DFT results

Crystal  Space group  Case  Method  Remark  Result
Sc3Zn2Ga  #123  neutral H interstitial (H_i), supercell size: 24 atoms, reference: pure elements  LDA  doubtful: it includes the strain energy of another functional's geometry  defect formation energy -0.56 eV
Ca2PbSnO6  -  (010) film, about 12 Å thick (on the ordered crystal's own axes), with Se for the outermost O  r²SCAN  -  CBM depth below vacuum 5.51 eV
CaAu  #63  neutral Au vacancy (VAu), Au-rich environment, 24 atoms per supercell  PBEsol  -  defect formation energy 1.47 eV
Sr2Pt4Ga3Sn  #115  neutral Sn antisite on the Pt site (SnPt) (site 3 of 3), 30-site supercell  r²SCAN  -  avg. 1NN radial relaxation around the defect (+ outward, − inward) 0.166 angstrom; maximum host-atom displacement Δr_max 0.450 angstrom
Ti2V2C3N  R-3m  neutral V-on-Ti antisite, 32-atom cell, from the pure elements  r²SCAN  -  defect formation energy 1.34 eV
CoSi4  #152  substitutional Ge on the Si site (GeSi) (site 2 of 3), 1 out of 24  PET-MAD-S 1.6 (machine-learned potential)  -  substitutional energy 0.29 eV
Ti3IrRh2  #123  -  r²SCAN  -  cell length a 2.941 angstrom; length of lattice vector c 10.24 angstrom; calculated density 10.15 g/cm³; average nearest-neighbor distance 2.678 angstrom; minimum nearest-neighbour distance 2.666 angstrom
(100) CoCu3Al5 surface  #119  t_film = 6.0 Å  PBEsol  -  magnetization M 0.00 μB per atom
zinc-blende MgTe  -  substitutional Ge on the Te site (GeTe), 1 out of 16  PBEsol  -  total magnetic moment per cell 2 Bohr magnetons; largest atomic spin magnetic moment 0.655 Bohr magnetons
CuPd5AuSn  Amm2  -  LDA  doubtful: it includes the strain energy of another functional's geometry  ΔEf -0.24 eV/atom
Hf2Zr3Rh3  Immm  (010) surface, 11.7 Å film  PBEsol  -  WF 4.05 eV
(110) ScNbO4 surface  #15  t_film = 9.0 Å  vdW-DF2  -  CBM depth below vacuum 3.18 eV